Computed values

compound & space group & system & theory & result \\
\hline
PbTi$_4$O$_9$ & No. 5 & - & GGA-PBEsol & lowest optical phonon frequency at Γ (imaginary shown as negative) 52.33 cm-1; direction-averaged optical dielectric constant 5.451; orientationally averaged refractive index in the long-wavelength limit 2.335 \\
In$_3$AlN$_3$P & No. 156 & - & r²SCAN & volume 16.6 Å³/atom \\
Hg6ZnS2Se5 & R3m & +3.38% shear strain between [0001] and [1-100] & PET-MAD-S 1.6 (machine-learned potential) & lowest optical phonon frequency at Γ (imaginary shown as negative) 13.29 cm-1 \\
TaPt$_2$ & No. 71 & +2.4% shear strain between [100] and [010] & PET-MAD-S 1.6 (machine-learned potential) & strain energy E$_s$ 3.779 meV/atom; shearing stress 3.121 GPa \\